Calculated properties

We ran GW (G0W0@r2SCAN) on ordered MgSn0.5Ge0.5O3 [No. 12] (superlattice with a 1 + 1 repeat) and found that its median optical excitation energy is 12.37 eV.
We ran HSE06 on AuIn [Pnma] and found that its formation enthalpy is -0.23 eV/atom. In experiments on AuIn (phase not stated), the formation enthalpy is -10.8 kcal/mol (298.15 K).